According to DD-PBE0 on HSE06 geometries, a defect pair of an O monovacancy and Mg at the Zr position in monoclinic ZrO2 (charge +1, spin 1/2, on the O site with 3 Zr at a mean 2.09 Å, about C1 symmetry, nucleus: Zr with 7 O at 2.09 to 2.34 Å, 3.9 Å from the atom with the most spin) (remark: this charge is never the stable one; the sign means little, as η is near 1) has a quadrupole coupling eQVzz/h of ⁹¹Zr of -32.6 MHz.